Calculated properties

## m-hafnium dioxide, Ni interstitial, charge 0, atom: Ni with 4 O at 1.87 to 2.31 Å and 5 Hf at 2.59 to 2.75 Å, part of the defect
PBEsol ΔSCF on r2SCAN geometries results
remark: such values missed their lab check, which had only other elements; less sure, as charge may have moved towards the hole
Ni 2p core-level shift with respect to the nickel interstitial in the +2 charge state: -3.46 eV